{"formula": "fluorinated monoclinic HfO2(-111), with 18.3 F per nm²", "case": "recoil ejection of O from the surface, kick along the outward normal to the O atom, which has 4 O-Hf bonds to the surface and lies 2.94 Å below the highest atom, 1.31 nm² cell at 0 K", "xc": "r²SCAN", "remark": "not checked against measurements", "frozen-atom removal energy (to take neutral O far away with every atom frozen) [eV]": 9.63}